DFT (r2SCAN) predicts that Cs2AgO(NO3) (space group Pca21) has a density of 4.43 g/cm³, an energy above competing phases of 53 meV/atom and a cohesive energy of 3.47 eV/atom.
r2SCAN+rVV10 predicts that Sb1 Te4 Ti1 (space group C2/m) has a volume of 32 Å³/atom.
DFT (r2SCAN) gives Al4 Si1 W2 (space group C2/m) a bulk modulus of 175 GPa.
DFT (PBEsol) predicts that Bi1 Cr1 Nd3 Tb3 Te1 (space group P-6) has a volume of 28 Å³/atom.